DFT results

[rev-vdW-DF2] hydroxylated (101) face of α-cristobalite SiO2 with 4.9 OH nm⁻² present as single silanols, band of the O-H stretch of hydrogen-bonded OH bonded to Si (one mode per cell) at the reacting site before the step O-MoCl4* + H2O → O-MoCl3(OH)* + HCl (earlier: MoCl5 binds at O-H and loses Cl as HCl), cell area 1.6 nm²: mean length of the stretching bonds = 0.981 Å